{"compound": "trigonal Re2SnS6", "space_group": "P3m1", "method": "rev-vdW-DF2", "formation energy [eV/atom]": -0.3}
{"compound": "monoclinic Zr3VAu2", "space_group": "Cm", "method": "HSE", "cell volume per atom [Å^3/atom]": 19}
{"compound": "monoclinic Ge3Si4C3", "space_group": "Cm", "system": "(100) in-plane biaxial strain of +1%", "method": "r2SCAN-L", "D(E) averaged from about 0.2 eV below to about 0.2 eV above E_F [states/eV per atom]": 0.085}
{"compound": "trigonal Sr2ScFe3O9", "space_group": "P-3m1", "system": "cell parameters taken from Sr2LaFe3O9", "method": "r²SCAN", "magnetic moment per atom [Bohr magnetons per atom]": 0.8}
{"compound": "β-oxygen", "space_group": "R-3m", "system": "ε_biax = +2% in the (0001) plane, all other strains zero", "method": "r2SCAN+D3(BJ)+SOC", "magnetic moment per atom [Bohr magnetons per atom]": 1.0}
{"compound": "tetragonal Sr2Cu2CdO2Se2", "space_group": "I4/mmm", "system": "cell parameters taken from Sr2Cu2ZnO2Se2", "method": "GGA-PBEsol", "D(E) averaged from about 0.2 eV below to about 0.2 eV above E_F [states/eV per atom]": 0.034, "G_H [GPa]": 38.57, "Young's modulus E in the Hill approximation [GPa]": 103.9, "elastic stiffness constant C11 [GPa]": 263.4, "elastic stiffness constant C12 [GPa]": 104.6, "elastic stiffness constant C13 [GPa]": 65.30}
{"compound": "ZrMoWO8", "space_group": "Cm", "system": "-0.75% uniaxial strain along [010]", "method": "HSE", "computed lowest direct bandgap [eV]": 4.215}
{"compound": "rhombohedral gallium(II) sulfide", "space_group": "R-3m", "system": "(10-10) in-plane biaxial strain of +1%", "method": "r2SCAN+rVV10", "harmonic mean of the directional hole effective masses [m₀]": 0.550}
{"compound": "orthorhombic MoIr2Co", "space_group": "Ama2", "system": "uniaxial strain ∥ [100]: +3%", "method": "PET-OMat-S (machine-learned potential)", "cell volume per atom [Å^3/atom]": 14}
{"compound": "tetragonal LiO4Cl", "space_group": "P4_2/nmc", "method": "MACE-MPA-0 (machine-learned potential)", "frequency of the lowest Γ-point optical mode (negative values denote imaginary frequencies) [cm-1]": -49.44}
{"compound": "triclinic C12H14N4O6Hg", "space_group": "P-1", "method": "evGW0@r2SCAN", "computed band gap [eV]": 5.1}
{"compound": "orthorhombic VCrRh10", "space_group": "Imm2", "method": "OFR2", "D(E) averaged from about 0.4 eV below to about 0.4 eV above E_F [states/eV per atom]": 1.129}
{"compound": "orthorhombic V2RhPt", "space_group": "Cmmm", "method": "r²SCAN", "v_t (polycrystal) [km/s]": 3.255, "Debye characteristic temperature from elastic data [K]": 451.4}
{"compound": "monoclinic Nb2Ta2S7Te", "space_group": "Pm", "method": "TASK", "computed band gap [eV]": 0.0}
{"compound": "orthorhombic ytterbium(II) iodide", "space_group": "Pnnm", "system": "+5.4% shear, axes [001] and [100]", "method": "HSE", "mean distance to the closest neighbouring atom [Å]": 3.097, "smallest first-neighbour distance of iodine [Å]": 3.097, "maximum distance from I to its first-shell neighbors [Å]": 3.153}
{"compound": "rhombohedral Au6In5Bi", "space_group": "R32", "system": "+4.5% [1-100] uniaxial strain, lateral dimensions fixed", "method": "HSE", "computed band gap [eV]": 0.0}
{"compound": "YScTl2Se4", "space_group": "P2/m", "method": "vdW-DF-cx", "formation energy [eV/atom]": -1.4}
{"compound": "orthorhombic Fe4PtNi", "space_group": "Cmmm", "system": "ε_biax = +1.6% in the (001) plane, all other strains zero", "method": "GGA-PBEsol", "D(E) averaged from about 0.2 eV below to about 0.2 eV above E_F [states/eV per atom]": 0.893, "spin polarization P close to the Fermi level [%]": -38.14, "largest atomic spin magnetic moment [μ_B]": 2.645, "⟨σ_∥⟩ (tension positive) [GPa]": 6.339}
{"compound": "orthorhombic CrRu3", "space_group": "Pmmn", "method": "MS-B86bl", "computed band gap [eV]": 0.0}
{"compound": "triclinic CaMgP2Te3Se3", "space_group": "P1", "method": "HSE06+D3", "lattice parameter along the a axis [Å]": 6.741, "unit-cell parameter b [Å]": 6.855, "lattice constant c [Å]": 8.128, "density ρ [g cm⁻³]": 4.243, "mean distance to the closest neighbouring atom [Å]": 2.396}
{"compound": "Ca2LaAg2In7", "space_group": "R-3m", "method": "TPSS", "remark": "doubtful: it includes the strain energy of another functional's geometry", "formation energy [eV/atom]": -0.3}
{"compound": "orthorhombic CaZrO3", "space_group": "Pnma", "system": "-0.8% uniaxial strain along [010]", "method": "r²SCAN", "maximum distance from O to its first-shell neighbors [Å]": 2.449, "strain averaged over the two transverse directions [%]": 0.179}
{"compound": "RbCrVCl6", "space_group": "P-31m", "method": "GGA-PBEsol", "formation energy [eV/atom]": -1.4}
{"compound": "Pd3Al", "space_group": "I4/mmm", "method": "PET-MAD-S 1.6 (machine-learned potential)", "remark": "without LO-TO splitting", "maximum zone-center phonon frequency (no LO-TO splitting) [cm-1]": 240}
{"compound": "trigonal Ga3Al3As2Sb4", "space_group": "P3m1", "system": "(10-10) in-plane biaxial strain of -1.6%", "method": "GGA-PBEsol", "cell volume per atom [Å^3/atom]": 26}
{"compound": "tetragonal MgCoPd2B", "space_group": "P4/mmm", "method": "HSE", "formation energy [eV/atom]": -0.3}
{"compound": "monoclinic In2Si2S5O", "space_group": "Cm", "system": "cell parameters taken from Al2Si2S5O", "method": "DD-r2SCANH", "computed lowest direct bandgap [eV]": 2.599}
{"compound": "monoclinic SrCoAl2", "space_group": "P2_1/m", "method": "GGA-PBEsol", "formation energy [eV/atom]": -0.3}
{"compound": "triclinic TeS", "space_group": "P1", "system": "external pressure of 2 GPa", "method": "r²SCAN", "remark": "doubtful: it relaxed to a cell whose proportions differ from the given one's by over 8%", "cell volume per atom [Å^3/atom]": 27}
{"compound": "SrTe3", "space_group": "P-421m", "method": "GAM", "remark": "doubtful", "static dielectric constant": 29}
{"compound": "trigonal strontium metavanadate", "space_group": "P-31m", "method": "r²SCAN", "computed lowest direct bandgap [eV]": 1.996}
{"compound": "monoclinic FeCu2Co2Pt4", "space_group": "Cm", "method": "GGA-PBEsol", "cell volume per atom [Å^3/atom]": 13}